First-principles data

Calculations on rhombohedral AlBiO3 in R3m (+3% biaxial strain in the (0001) plane, other dimensions held) with DFT-PBEsol yield a direction-averaged hole mass m_h (harmonic mean) of 1.392 mₑ, a strain energy of 21.77 meV/atom and a mean in-plane stress σ_∥ (positive = tensile) of 9.936 GPa. With GFN1-xTB (tight binding), we obtain for monoclinic Ti3HfO8 in Cm (-0.5% biaxial strain in the (100) plane) (remark: doubtful) a direction-averaged hole mass m_h (harmonic mean) of 3.715 mₑ. Calculations on ilmenite-type LiAsO3 with vdW-DF-cx (remark: doubtful) yield a direction-averaged hole mass m_h (harmonic mean) of 2.961 mₑ. With DFT (LDA), we obtain for orthorhombic Al4GeSiS10 in Pmn2_1 (remark: doubtful) a direction-averaged hole mass m_h (harmonic mean) of 1.416 mₑ. With DFT-PBEsol, we obtain for KLiTa2O6 in R32 a direction-averaged hole mass m_h (harmonic mean) of 1.937 mₑ. With r²SCAN+rVV10, we obtain for MgZnSi2N4 in Pc (at 10 GPa) a direction-averaged hole mass m_h (harmonic mean) of 1.106 mₑ. With DFT-PBEsol, we obtain for RbLaAu4O8 in I-4 (-1.2% biaxial strain in the (001) plane) (remark: doubtful) a direction-averaged hole mass m_h (harmonic mean) of 3.275 mₑ. Calculations on orthorhombic Si2N2O in Cmc2_1 with DFT-PBE (remark: doubtful) yield a direction-averaged hole mass m_h (harmonic mean) of 2.304 mₑ. With DFT-PBEsol, we obtain for monoclinic Y2O3 in P2_1/m (+0.75% biaxial strain in the (010) plane) a direction-averaged hole mass m_h (harmonic mean) of 1.181 mₑ, a strain energy of 1.506 meV/atom and a mean in-plane stress σ_∥ (positive = tensile) of 2.509 GPa. Calculations on cristobalite-type BPO4 in I-4 with DFT (r2SCAN) (remark: doubtful) yield a direction-averaged hole mass m_h (harmonic mean) of 3.645 mₑ. Calculations on HfSiO4 in F-43m with DFT-PBEsol (remark: doubtful) yield a direction-averaged hole mass m_h (harmonic mean) of 1.800 mₑ. Calculations on AsI3 in R-3 with r²SCAN+D3(BJ) (remark: doubtful) yield a direction-averaged hole mass m_h (harmonic mean) of 1.335 mₑ. Calculations on Mg3Zn5O8 in Pm (-1% uniaxial strain along [001]) with DFT-PBEsol yield a direction-averaged hole mass m_h (harmonic mean) of 0.814 mₑ, a strain energy of 0.430 meV/atom and a uniaxial stress (+ tensile, − compressive) of -1.103 GPa. Calculations on trigonal WSSe in P3m1 with PBE+D3(BJ) yield a direction-averaged hole mass m_h (harmonic mean) of 0.832 mₑ. With DFT-PBE, we obtain for trigonal Zn2MgS3 in P3m1 a direction-averaged hole mass m_h (harmonic mean) of 0.542 mₑ. With PBE+SOC, we obtain for a 2D sheet of MoWSe4 (+0.5% biaxial strain in its plane) a direction-averaged hole mass m_h (harmonic mean) of 0.463 mₑ. With GLLB-SC, we obtain for trigonal Ge2As2Te5 in P-3m1 (remark: doubtful: the k-points may have missed a band edge, or a crossing of bands) a direction-averaged hole mass m_h (harmonic mean) of 0.076 mₑ. With DFT-PBE, we obtain for HfSnSi2O8 in I-4m2 a direction-averaged hole mass m_h (harmonic mean) of 2.349 mₑ, an arithmetic mean of the Voigt and Reuss shear moduli of 94.21 GPa, an isotropic Young's modulus in the Voigt–Reuss–Hill (VRH) scheme of 244.0 GPa, a C11 of 362.4 GPa and a C12 of 52.81 GPa. Calculations on trigonal AlYScN3 in P3m1 with AM05 (remark: doubtful: the gap is so narrow that the bands may be inverted) yield a direction-averaged hole mass m_h (harmonic mean) of 0.418 mₑ. Calculations on tetragonal MgGe2Sn3O6 in P4mm (on the lattice of MgCd2Sn3O6) with rev-vdW-DF2 yield a direction-averaged hole mass m_h (harmonic mean) of 1.938 mₑ. With DFT-PBEsol, we obtain for rhombohedral Ca2F3Cl in R3m (at 4 GPa) (remark: doubtful) a direction-averaged hole mass m_h (harmonic mean) of 1.880 mₑ. With optB88-vdW, we obtain for a sheet of W2Se3S a direction-averaged hole mass m_h (harmonic mean) of 0.455 mₑ. With r²SCAN+rVV10, we obtain for triclinic MoWTeSe3 in P1 (-1% uniaxial strain along [001]) a direction-averaged hole mass m_h (harmonic mean) of 1.050 mₑ, a strain energy of 1.093 meV/atom and a uniaxial stress (+ tensile, − compressive) of -1.635 GPa. With DFT (LDA), we obtain for α-Si3N4 in P31c a direction-averaged hole mass m_h (harmonic mean) of 1.357 mₑ. Calculations on ZrTiO4 in Pmn21 (+2% biaxial strain in the (001) plane) with DFT-PBE (remark: doubtful) yield a direction-averaged hole mass m_h (harmonic mean) of 2.526 mₑ. Calculations on tetragonal SnTiPb2O6 in P4/mmm with DFT (LDA) yield a direction-averaged hole mass m_h (harmonic mean) of 0.447 mₑ. Calculations on hexagonal Al5GaN6 in P-6m2 with DFT (r2SCAN) yield a direction-averaged hole mass m_h (harmonic mean) of 0.532 mₑ. Calculations on 21R-SiC in R3m (-1% biaxial strain in the (0001) plane) with DFT-PBEsol yield a direction-averaged hole mass m_h (harmonic mean) of 0.726 mₑ, a strain energy of 3.987 meV/atom and a mean in-plane stress σ_∥ (positive = tensile) of -6.208 GPa. Experimentally, unstrained SiC (phase not stated) has a hole mass of 1 m_e (mean value). Calculations on monoclinic In2GeHfO7 in Cm (-1.5% biaxial strain in the (001) plane) with DFT-PBEsol (remark: doubtful) yield a direction-averaged hole mass m_h (harmonic mean) of 3.394 mₑ. Calculations on cotunnite-type BaCl2 with DFT-PBEsol (remark: doubtful) yield a direction-averaged hole mass m_h (harmonic mean) of 1.101 mₑ. With DFT (r2SCAN), we obtain for tetragonal TiZrSr2O6 in I4/m (-2.25% uniaxial strain along [110]) (remark: doubtful) a direction-averaged hole mass m_h (harmonic mean) of 2.062 mₑ. Calculations on monoclinic TiHfGe2O8 in Pm with PW91 (remark: doubtful) yield a direction-averaged hole mass m_h (harmonic mean) of 3.321 mₑ.